{"compound": "hexagonal Hf2V3Ru", "space_group": "P6_3/mmc", "method": "DFT (r2SCAN)", "states at the Fermi level [per eV per atom]": 0.60}
{"compound": "orthorhombic MnCr2AsO8", "space_group": "Cmmm", "method": "hybrid DFT (HSE06)", "calculated gap of one spin [eV]": 2.94}